Computed values

SrCuPuS$_{3}$ (Cmcm) by r2SCAN => calculated band gap 0.46 eV
SrSbO$_{2}$I (Cmcm) by r2SCAN => effective mass of holes in the a direction 1.1 m_0, m$_{h}$* (∥ c) 1.5 m_0, effective hole mass parallel to b 6.5 m_0
Sc$_{6}$Mg$_{2}$CS (Fm$\bar{3}$m) by r2SCAN => color coordinate L* 76, CIELAB a* (+ red, − green) 1, CIE 1976 b* coordinate 4, CIELAB chroma C* 4
K$_{2}$TlRhCl$_{8}$ (P2/m) by r2SCAN+rVV10 => formation enthalpy -1.34 eV per atom
La2CuAgSi2 (P-6m2) by r2SCAN => 5d-projected local density of states at the Fermi level per eV per lanthanum atom 0.51, 4f-projected local density of states at the Fermi level per eV per lanthanum atom 0.026, 3d-projected local density of states at the Fermi level per eV per copper atom 0.053, 4d-projected local density of states at the Fermi level per eV per silver atom 0.041, 3p-projected local density of states at the Fermi level per eV per silicon atom 0.12
Ni$_{25}$Si$_{9}$ (P$\bar{3}$) by r2SCAN => bare plasma frequency ω$_{pl}$ 2.32 eV, rms band velocity at the Fermi level 1.99 ×10⁵ m/s, ρ$_{0λ}$ product 19.6 ×10⁻¹⁶ Ω m², plasma frequency along the direction where it is lowest 2.00 eV, highest plasma frequency ω$_{p}$ in any direction 2.47 eV, ρ$_{0λ}$ along the best axis 17.7 ×10⁻¹⁶ Ω m²
Ag4Au (C2/m) by r2SCAN => absorption cross section per particle volume (C$_{abs}$/V) for a small sphere immersed in water, 400 to 700 nm 50 μm²/μm³, absorption cross section per particle volume (C$_{abs}$/V) for a small sphere immersed in water, 700 to 1350 nm 0.60 μm²/μm³
YbPd$_{2}$Ge$_{2}$ (I4/mmm) by r2SCAN => C$_{11}$ 142 GPa, C$_{12}$ 65.9 GPa, C$_{13}$ 95.6 GPa, C$_{33}$ 167 GPa, C$_{44}$ 37.6 GPa, C$_{66}$ 19.8 GPa
Ca$_{2}$NiRh$_{3}$ (R$\bar{3}$m) by r2SCAN => volume per atom 16.9 A^3/atom
NiPt$_{2}$Se$_{4}$ (Fd$\bar{3}$m) by r2SCAN => ε$_{2}$^inter(3 eV) 10, ε$_{2}$^inter(5 eV) 7.6
BiMnIn$_{2}$S$_{6}$ (P2$_{1}$/m) by HSE06 => calculated band gap 1.26 eV
Zr2V3Co (Amm2) by r2SCAN => net spin moment 0.04 Bohr magnetons per atom
Y$_{3}$BiO$_{3}$ (C2/m) by r2SCAN => zz component of the Bi electric-field-gradient tensor in its principal axis system 8.57 ×10²¹ V/m², asymmetry parameter η of the Bi EFG tensor 0.53, unsigned quadrupole coupling constant (QCC) of Bi 87.5 MHz, highest-frequency Bi NQR line 14.2 MHz
V$_{2}$W$_{5}$ (C2/m) by r2SCAN => volume per atom 15.1 A^3/atom
La$_{2}$Au$_{4}$AlGe$_{3}$ (P$\bar{4}$m2) by r2SCAN => mean net atomic charge of La from Bader analysis 1.63 e, mean net atomic charge of Au from Bader analysis -1.24 e, mean net atomic charge of Al from Bader analysis 1.63 e, mean net atomic charge of Ge from Bader analysis 0.02 e
Sr3Ca2Si2N6 (C2/c) by r2SCAN => pressure derivative of the band gap 44.3 meV/GPa, calculated derivative of the band gap with respect to ln V -4.22 eV, calculated volume deformation potential of the minimum direct band gap -4.38 eV, hydrostatic bulk modulus 95.2 GPa